DFT results

According to r2SCAN+rVV10, the reaction Ge-Se + H2S → Ge-SH + H-Se of one molecule with one Ge-Se bond in amorphous-phase GeSe2 (one bond selected for low E_TS, r = 2.4 Å, CN(attacked Ge) = 4 Se, CN(leaving Se) = 2 Ge, θ(Ge–Se–Ge) = 81°) (remark: a learned potential made the glass) has a change in zero-point energy on forming the prereaction complex from the gas-phase molecule and the empty glass of 0.05 eV, a ZPE correction to the TS energy (relative to the gas-phase molecule and the empty glass) of 0.00 eV and a ΔE_ZPE for the reaction (starting from the free gas and the empty glass) of 0.03 eV.
At the r2SCAN+rVV10 level, the reaction Si-O + HCl → Si-Cl + H-O of one molecule with one Si-O bond in amorphous SiOCN with 11% H (modelled as Si40O40N18C10H14) (at one 1.63 Å bond picked for a low transition state and for a low product, with the attacked Si bonded to 4 O, and the leaving O to 2 Si at an angle of 144° to the bond) (remark: the glass is a bond-switching model) shows a change in zero-point energy on forming the prereaction complex from the gas-phase molecule and the empty glass of 0.05 eV, a ZPE correction to the TS energy (relative to the gas-phase molecule and the empty glass) of 0.07 eV and a ΔE_ZPE for the reaction (starting from the free gas and the empty glass) of 0.14 eV.